Computed values

Within MS-B86bl, cubic MoSrF6 (Fm-3m) is found to have a mean atomic volume of 21.8 Å^3/atom.